Computed values

underdense amorphous InGaZnO4 of density 4.75 g/cm³, O atom (bonded to 1 In, 1 Ga and 1 Zn; 3.77 Å from the defect) at interstitial H (charge -1; as a hydroxyl; nearest metals In at 2.6 Å, Zn at 2.7 Å, In at 2.7 Å, Ga at 3.0 Å and Ga at 3.1 Å) by LAK on r²SCAN geometries (remark: such values missed their lab check; a learned potential made the glass; metals trap two of the electrons, and in HSE06 such forms are almost never as stable as charge +1) -> oxygen-17 quadrupolar coupling C_Q 3.75 MHz